Calculated properties

With HSE06, we obtain for SrCa<sub>2</sub>Te<sub>3</sub> (010) (#71) (d<sub>slab</sub> = 12.8 Å) a theoretical electronic band gap of 2.57 eV.
Calculations on BaSbAs (010) (#11) (d<sub>slab</sub> = 4.3 Å) with HSE06 yield a theoretical electronic band gap of 0.00 eV.
With PBEsol, we obtain for the (110) surface of La4AgIn (P4/mmm) (5.5 Å film) a theoretical electronic band gap of 0.00 eV.
Calculations on ZrVSb (#139) with HSE06 yield a theoretical electronic band gap of 0.00 eV.
With HISS, we obtain for Sc<sub>6</sub>ReO<sub>12</sub> (#148) a theoretical electronic band gap of 2.41 eV.
Calculations on Cr<sub>2</sub>RhN (11-20) (#160) (d<sub>slab</sub> = 4.0 Å) with HSE06 yield a theoretical electronic band gap of 0.00 eV.
Calculations on the (111) surface of CoPt3 (Pm-3m) (8.8 Å film) with optB88-vdW yield a theoretical electronic band gap of 0.00 eV.
Calculations on Fe<sub>6</sub>CoGe (#12) with HISS yield a theoretical electronic band gap of 0.00 eV.
With r²SCAN, we obtain for Ti<sub>5</sub>Pt (#10) a theoretical electronic band gap of 0.00 eV.
Calculations on a sheet of InGaSe3 (P21/m) (2 layers) with rVV10 yield a theoretical electronic band gap of 1.09 eV.
With MS0, we obtain for Pt<sub>2</sub>CuIn<sub>4</sub> (11-20) (#166) (d<sub>slab</sub> = 10.7 Å) a theoretical electronic band gap of 0.00 eV.
Calculations on CaNi<sub>4</sub>Sn<sub>2</sub> (101) (#140) (d<sub>slab</sub> = 13.6 Å) with PBEsol yield a theoretical electronic band gap of 0.00 eV.
With HISS, we obtain for Zr<sub>2</sub>Ni<sub>2</sub>GeSb (110) (#122) (d<sub>slab</sub> = 8.4 Å) a theoretical electronic band gap of 0.00 eV.
Calculations on Co<sub>4</sub>PtNi<sub>8</sub> (110) (#12) (d<sub>slab</sub> = 9.6 Å) with HSE06 yield a theoretical electronic band gap of 0.00 eV.
Calculations on Pt<sub>4</sub>NiCu<sub>5</sub> (100) (#12) (d<sub>slab</sub> = 13.0 Å) with r²SCAN yield a theoretical electronic band gap of 0.00 eV.
Calculations on Pt<sub>3</sub>Cu<sub>4</sub> (#146) with PBEsol yield a theoretical electronic band gap of 0.00 eV.
Calculations on BaCa2Au2 (Cmc21) with r²SCAN yield a theoretical electronic band gap of 0.00 eV.
Calculations on MgVO<sub>3</sub> (110) (#63) (d<sub>slab</sub> = 18.6 Å) with LDA yield a theoretical electronic band gap of 0.27 eV.
Calculations on RbK2V3Cl18 (Imm2) with HSE06 yield a theoretical electronic band gap of 1.85 eV.
Calculations on La<sub>6</sub>ZnIn (100) (#139) (d<sub>slab</sub> = 13.2 Å) with PBEsol yield a theoretical electronic band gap of 0.00 eV.
With HSE06, we obtain for the (001) surface of ZrSi2O6 (C2/c) (5.1 Å film) a theoretical electronic band gap of 5.26 eV.
Calculations on Hf<sub>5</sub>NbIn<sub>2</sub> (100) (#139) (d<sub>slab</sub> = 4.3 Å) with HSE06 yield a theoretical electronic band gap of 0.00 eV.
With r²SCAN, we obtain for K<sub>2</sub>PdF<sub>3</sub>Br (010) (#38) (d<sub>slab</sub> = 9.9 Å) a theoretical electronic band gap of 1.51 eV.
When bulk Al2O3 (phase not stated) is measured, the band gap is 8.7 eV. With optB88-vdW, we obtain for the (100) face of Al<sub>2</sub>O<sub>3</sub> (alumina) (#36) (d<sub>slab</sub> = 9.7 Å) a theoretical electronic band gap of 2.51 eV.